DFT results

[r²SCAN+rVV10] ZnBrF (space group #14): in-plane electron effective mass = 0.42 mₑ, electron density-of-states effective mass = 0.41 mₑ, NC (300 K) = 6.6e+18 cm^-3, energy separation between the two lowest conduction bands = 2.00 eV, hole effective mass mp* = 4.3 mₑ, in-plane hole effective mass = 3.9 mₑ
[DFT-r2SCAN] Cd(IO₃)F (space group #19): energy above hull (E_hull) = 0.0 meV per atom, cohesive energy = 3.04 eV atom⁻¹, volumetric mass density = 5.75 g/cm^3, formation energy with SOC = -1.078 eV atom⁻¹
[DFT-r2SCAN] X2-yttrium oxyorthosilicate: bulk modulus divided by modulus of rigidity = 1.57, longitudinal wave velocity = 6.41 km s⁻¹, shear wave velocity = 3.76 km s⁻¹, Debye sound velocity vD = 4.17 km s⁻¹, Debye temp. = 523 K, lower limit of lattice thermal conductivity = 1.4 W/mK
[DFT-HSE06] WMo₂Te₂Se₄ (space group #156): calculated electronic band gap = 0.87 eV
[DFT-r2SCAN] V2Pd6Au (space group C2/m): n(V 3d) per atom summed over filled states = 3.7, mean energy of the filled vanadium 3d states measured from the Fermi level = -1.77 eV, n(Pd 4d) per atom summed over filled states = 9.3, mean energy of the filled palladium 4d states measured from the Fermi level = -2.98 eV, n(Au 5d) per atom summed over filled states = 9.6, mean energy of the filled gold 5d states measured from the Fermi level = -4.86 eV
[DFT-r2SCAN] Nb₂V₂W₃ (space group #12): shortest V–V distance = 2.63 angstrom, nearest-neighbour Nb–W distance = 2.69 angstrom, nearest-neighbour V–W distance = 2.69 angstrom, shortest W–W distance = 2.73 angstrom
[r²SCAN shifted to the HSE06 gap] Ge(PO4)F (space group Pnma): direct-transition absorption onset at α = 1 × 10⁴ cm⁻¹ = 6.46 eV, calculated absorption edge offset above Eg = 0.99 eV, direct-transition absorption onset at α = 10 × 10⁴ cm⁻¹ = 7.34 eV, direct absorption coefficient at 589 nm = 0.00 per μm, η_max of an ideal 0.5 μm thick solar cell (direct transitions only) = 0.0 %
[DFT-r2SCAN] Sc₄Al₃Ge (space group #25): unscreened plasma energy of the conduction electrons = 3.09 eV, minimum unscreened plasma energy over polarizations = 2.44 eV, lowest plasmon energy = 14.43 eV, solar absorptance αs (opaque) = 48 %, daylight transmission at 10 nm thickness = 35 %, hyperbolic window width = 0.00 eV
[DFT-r2SCAN] KCuTiSe₃ (space group #11): magnitude of e²qQ/h at the Cu site = 7.74 MHz, position of the highest-frequency peak in the copper NQR spectrum = 3.91 MHz, principal component of the electric field gradient at the titanium site = -2.54 ×10²¹ V/m², quadrupole asymmetry parameter for titanium = 0.22, magnitude of e²qQ/h at the Ti site = 15.2 MHz, position of the highest-frequency peak in the titanium NQR spectrum = 3.24 MHz
[r²SCAN+rVV10] Cs₃RuO₃ (space group #63): calculated electronic band gap = 0.96 eV
[DFT-r2SCAN] TiNb₂C₂ (space group #15): unscreened plasma energy of the conduction electrons = 3.64 eV, minimum unscreened plasma energy over polarizations = 2.56 eV, lowest plasmon energy = 22.30 eV, solar absorptance αs (opaque) = 45 %, daylight transmission at 10 nm thickness = 25 %, hyperbolic window width = 0.00 eV
[DFT-r2SCAN] CaAmV₂O₈ (space group #119): energy above hull (E_hull) = 8 meV per atom, cohesive energy = 5.93 eV atom⁻¹, volumetric mass density = 5.25 g/cm^3, formation energy with SOC = -2.927 eV atom⁻¹
[DFT-r2SCAN] AuZnGa₂ (space group #11): Au 5d projected DOS at the Fermi level (states/eV per Au atom) = 0.062, Zn 3d projected DOS at the Fermi level (states/eV per Zn atom) = 0.007, Ga 4s projected DOS at the Fermi level (states/eV per Ga atom) = 0.059, Ga 4p projected DOS at the Fermi level (states/eV per Ga atom) = 0.28
[DFT-r2SCAN] HfNi₅Si (space group #123): average Bader volume of Hf = 12.0 Å^3, average Bader volume of Ni = 12.8 Å^3, average Bader volume of Si = 10.8 Å^3
[DFT-r2SCAN] cubic barium calcium tungsten oxide: energy separation between the two highest valence bands = 0.00 eV
[DFT-r2SCAN] NdCo₄B (space group #191): bulk elastic modulus = 156 GPa
[r²SCAN+U] Mg₂VO₃ (space group #71): conduction-band effective mass = 0.39 mₑ
[DFT-r2SCAN] CaInSn (space group #14): ρλ product along the least favorable axis = 174 ×10⁻¹⁶ Ω m²
[DFT-r2SCAN] RbSO₃F (space group #62): energy above hull (E_hull) = 0.0 meV per atom, cohesive energy = 4.17 eV atom⁻¹, volumetric mass density = 3.04 g/cm^3
[DFT-r2SCAN] HfZr₂Pt₉ (space group #123): shear modulus G = 114 GPa, Young modulus = 296 GPa, Poisson's ratio σ = 0.30, volumetric mass density = 18.1 g/cm^3, hydrostatic bulk modulus = 245 GPa, elastic anisotropy (universal index) = 0.15
[r²SCAN shifted to the HSE06 gap] Ca13Y6F43 (space group R3): calculated absorption edge offset above Eg = 0.89 eV, direct-transition absorption onset at α = 10 × 10⁴ cm⁻¹ = 2.61 eV, direct absorption coefficient at 589 nm = 0.00 per μm, η_max of an ideal 0.5 μm thick solar cell (direct transitions only) = 6.4 %
[DFT-r2SCAN] ScHfAl2 (space group P4/mmm): volume-normalized absorption cross section of a small nanosphere in water (400–700 nm) = 16 μm²/μm³, volume-normalized absorption cross section of a small nanosphere in water (700–1350 nm) = 6.3 μm²/μm³
[DFT-r2SCAN] TiTaVIr (space group #216): interband part of Im ε(ω) at a photon energy of 3 eV = 20, interband part of Im ε(ω) at a photon energy of 5 eV = 14
[DFT-r2SCAN] Li2YAsO (space group P4/mmm): formation energy from the elements = -1.94 eV atom⁻¹